{"compound": "tetragonal NaPdTl2F6", "space_group": "I4/mmm, tetragonal", "method": "r²SCAN", "density of states within about 0.4 eV of the Fermi energy [states/eV per atom]": 0.285}
{"compound": "hexagonal SnMoTe4", "space_group": "P-6m2, hexagonal", "system": "neutral Va_Te (next to 3 Mo), supercell of 24 atoms", "method": "HSE", "density of states within about 0.4 eV of the Fermi energy [states/eV per atom]": 0.415}
{"compound": "delta′-Ti2N", "system": "Sr_Ti, on 1 of 20 sublattice sites", "method": "GGA-PBEsol", "density of states within about 0.4 eV of the Fermi energy [states/eV per atom]": 0.566}
{"compound": "orthorhombic InGaSb2", "space_group": "C222, orthorhombic", "method": "HSE", "density of states within about 0.4 eV of the Fermi energy [states/eV per atom]": 0.327}
{"compound": "Zr4IrGa", "space_group": "I422", "system": "neutral B interstitial, 24-atom cell", "method": "r²SCAN", "density of states within about 0.4 eV of the Fermi energy [states/eV per atom]": 0.930}
{"compound": "cubic Ra2LuMoO6", "space_group": "Fm-3m, cubic", "system": "neutral Lu_Ra, supercell of 40 atoms", "method": "PBEsol+U", "density of states within about 0.4 eV of the Fermi energy [states/eV per atom]": 0.439}
{"compound": "trigonal Y2Pt4InGa", "space_group": "P-3m1, trigonal", "method": "r²SCAN", "density of states within about 0.4 eV of the Fermi energy [states/eV per atom]": 0.465}
{"compound": "tetragonal Sr2PdAg3Sb4", "space_group": "P-4m2, tetragonal", "method": "optB88-vdW", "density of states within about 0.4 eV of the Fermi energy [states/eV per atom]": 0.367}
{"compound": "tetragonal MoWCoNi4Cu", "space_group": "I4mm, tetragonal", "method": "r²SCAN", "density of states within about 0.4 eV of the Fermi energy [states/eV per atom]": 1.136, "spin polarization near the Fermi level [%]": 40.23, "maximum atom-resolved spin moment [μ_B]": 1.353}
{"compound": "Ru3CuAl4", "space_group": "Pmmm", "system": "neutral Al-on-Ru antisite (8-fold site), 32-atom cell", "method": "optPBE-vdW", "density of states within about 0.4 eV of the Fermi energy [states/eV per atom]": 0.318}
{"compound": "rhombohedral V3Cr4", "space_group": "R3m, rhombohedral", "system": "Ti_V (site 1 of 3), on 1 of 12 sublattice sites", "method": "GGA-PBEsol", "density of states within about 0.4 eV of the Fermi energy [states/eV per atom]": 0.893}
{"compound": "Y3N2", "space_group": "R-3m", "system": "neutral Y vacancy (3-fold site), 35-atom cell", "method": "GGA-PBEsol", "density of states within about 0.4 eV of the Fermi energy [states/eV per atom]": 0.565}
{"compound": "monoclinic Mg2TeS5", "space_group": "C2/c, monoclinic", "method": "rMGGAC", "density of states within about 0.4 eV of the Fermi energy [states/eV per atom]": 0.127}
{"compound": "hexagonal Zr2S", "space_group": "P63/mmc, hexagonal", "system": "Hf_Zr, on 1 of 16 sublattice sites", "method": "OFR2", "density of states within about 0.4 eV of the Fermi energy [states/eV per atom]": 0.525}
{"compound": "infinite-layer SrCuO2", "space_group": "P4/mmm, tetragonal", "system": "Gd_Sr, on 1 of 8 sublattice sites", "method": "r²SCAN", "density of states within about 0.4 eV of the Fermi energy [states/eV per atom]": 0.156, "spin polarization near the Fermi level [%]": 0.13, "total spin magnetic moment of the cell [μ_B]": 7, "maximum atom-resolved spin moment [μ_B]": 6.945}
{"compound": "orthorhombic Ba4BiTeO", "space_group": "Cmcm, orthorhombic", "system": "neutral Va_Ba (13-fold site), supercell of 28 atoms", "method": "HSE", "density of states within about 0.4 eV of the Fermi energy [states/eV per atom]": 0.370}